Calculated properties

* Rb3KNa2Bi2 (P3m1), neutral Bi vacancy (site 2 of 2), 32-atom cell, from the pure elements: optB88-vdW (remark: doubtful: it includes the strain energy of another functional's geometry) E_form 2.68 eV
* tetragonal ZnCu2GeTe4 (I-4), In at the Ge position, 1/5 substitution: vdW-DF3-opt1 calculated E_LUMO − E_HOMO 0.000 eV